First-principles data

Zn2Pd2Y (space group I4/mmm, No. 139)
functional: r2SCAN
formation energy from the elements: -0.65 eV/atom

double perovskite FeCa2SbO6
functional: r2SCAN+U
magnitude of the Fe spin magnetic moment with spin-orbit coupling: 4.02 μB

Ru3NiP4 (space group Pm, No. 6)
functional: r2SCAN
shear elastic modulus: 94.3 GPa
Young's modulus: 245 GPa
Poisson ratio: 0.30
D_calc: 7.59 g/cm3
incompressibility K: 201 GPa
elastic anisotropy index Aᵁ: 0.25

RhTiHf2 (space group P4/mmm, No. 123)
functional: r2SCAN
bulk modulus B_0: 143 GPa